Calculations on Sc3Sb2Te (space group P-3m1, trigonal) (at the lattice parameters of Y3Sb2Te) with DFT-HSE06 yield a density of states N(E) averaged over approximately E_F ± 0.2 eV of 0.365 states/eV per atom, a G_Hill of 26.69 GPa, an E_Hill of 63.56 GPa, a single-crystal elastic constant C11 of 71.82 GPa, a single-crystal elastic constant C12 of 17.20 GPa and a single-crystal elastic constant C13 of 15.26 GPa.
With AM05, we obtain for TiMnCoGa (space group F-43m, cubic) (-2.4% equibiaxial strain in (001)) a density of states N(E) averaged over approximately E_F ± 0.2 eV of 1.046 states/eV per atom, an average Fermi velocity of 1.351 10⁵ m/s, an electron spin polarization in an energy window around E_F of -85.55 % and a largest on-site spin moment of 0.833 μB.
With DFT-HSE06, we obtain for Ge2Te2Se (space group Cmc21, orthorhombic) a density of states N(E) averaged over approximately E_F ± 0.2 eV of 0.353 states/eV per atom.
With rSCAN, we obtain for PtCoO2 delafossite (uniaxial strain ∥ [0001]: -1.5%) a density of states N(E) averaged over approximately E_F ± 0.2 eV of 0.104 states/eV per atom.